Computed values

hydroxylated (101) face of α-cristobalite SiO<sub>2</sub> with 4.9 OH nm⁻² present as single silanols, band of the Hf-S stretch of SH bonded to Hf (mixed with the torsion of SH bonded to Hf; one mode per cell) at the reacting site after the step O-HfBr3* + H2S → O-HfBr2(SH)* + HBr (earlier: HfBr4 binds at O-H and loses Br as HBr), 1.6 nm² cell by r2SCAN+rVV10 (remark: the product may have lower forms) => mean length of the stretching bonds 2.472 Å, Cartesian force constant between the bond's two atoms (along the bond) 9.8 eV/Å²
amorphous InGaZnO4 with 6.9 OH per nm², band of the Mo-O stretch of O bonded to Mo (one mode per cell) at the reacting site after the step O-MoO2Cl* + H2O → O-MoO2(OH)* + HCl (earlier: MoO2Cl2 binds at O-H and loses Cl as HCl), 1.2 nm² cell by DFT (PBEsol) (remark: one small patch, and a learned potential made the glass; the product may have lower forms) => mean length of the stretching bonds 1.712 Å
bare (110)-oriented W, band of the Mo-C stretch of C bonded to Mo and O (mixed with the skeletal bend at C bonded to Mo and O; 2 modes per cell) at the reacting site after the step Mo(CO)6 → Mo(CO)5* + CO*, 1.1 nm² cell by r2SCAN+rVV10 (remark: the product may have lower forms) => mean length of the stretching bonds 2.048 Å, Cartesian force constant between the bond's two atoms (along the bond) 6.1 eV/Å², share of the named motion in the band 31 %
bare (111)-oriented Ir, band of the antisymmetric Ir-C stretch of CH2 bonded to two Ir (one mode per cell) at the reacting site after the step Me* → CH2* + H* (earlier: Me is adsorbed alone), 1.0 nm² cell by r2SCAN+rVV10 (remark: other bonds also changed, which the equation doesn't show; the product may have lower forms) => mean length of the stretching bonds 2.071 Å, Cartesian force constant between the bond's two atoms (along the bond) 8.4 eV/Å²
hydroxylated monoclinic HfO<sub>2</sub>(001) (bridging OH density 7.6 nm⁻²), band of the antisymmetric Hf-O stretch of O bonded to three Hf (mixed with the antisymmetric Hf-O stretch of O bonded to two Hf; the highest in wavenumber of 3 such; one mode per cell) at the reacting site after the step O-H* + (O)2HfCl2* → (O)3HfCl* + HCl (earlier: HfCl4 binds at O-H and loses Cl as HCl, then the grafted group loses Cl as HCl to another O-H; one surface proton had also moved), 1.1 nm² cell by r2SCAN+rVV10 (remark: the product may have lower forms) => mean length of the stretching bonds 2.059 Å, Cartesian force constant between the bond's two atoms (along the bond) 9.4 eV/Å², share of the named motion in the band 54 %
bare Mo(110), band of the Mo-O stretch of O bonded to C and Mo (one mode per cell) at the reacting site after the step W(CO)6 → W(CO)5* + CO*, 1.1 nm² cell by r2SCAN+rVV10 (remark: the product may have lower forms) => mean length of the stretching bonds 2.107 Å, Cartesian force constant between the bond's two atoms (along the bond) 7.3 eV/Å², share of the named motion in the band 15 %
β-Si3N4(0001) with 6.0 NH2 and 6.0 NH per nm², band of the N-H stretch of hydrogen-bonded NH bonded to two Si (the lower in wavenumber of 2 such; one mode per cell) at the reacting site before the step N-H* + N-Hf(NH2)3* → (N)2Hf(NH2)2* + NH3 (earlier: HfCl4 binds at N-H and loses Cl as HCl, then NH3 replaces the grafted group's Cl with NH2, releasing HCl (three times)), 1.5 nm² cell by r2SCAN+rVV10 => mean length of the stretching bonds 1.033 Å, Cartesian force constant between the bond's two atoms (along the bond) 32.8 eV/Å², hydrogen-bond length from H to N 1.84 Å
saturated AlN(10-10) with one Al–OH bond per topmost Al and one N–H bond per topmost N, band of the O-H stretch of weakly hydrogen-bonded OH bonded to Al and Mo (one mode per cell) at the reacting site after the step O-H* + MoO2Cl2 → O-MoO2Cl* + HCl, 0.9 nm² cell by rev-vdW-DF2 (remark: the product may have lower forms) => mean length of the stretching bonds 0.980 Å